Computed values

Crystal, Case, Functional, Remark, ΔE_TS relative to the clean surface (gas-phase reference for both) [eV]
reaction Ru(hfac)2(CO)2* → Ru(hfac)(CO)2* + hfac* on Ru(0001) precovered with 23.9 B per nm², "1.59 nm² cell, hfac: hexafluoroacetylacetonate", optB88-vdW//rev-vdW-DF2, "the same calculation in rev-vdW-DF2 missed its lab check on clean surfaces' barriers; the surface itself rearranges; the search may have missed a lower arrangement of the layer; the clean surface was searched harder than the layer; only an estimate, as no saddle converged; the clean surface's value is doubtful; it binds differently on the clean surface", 1.93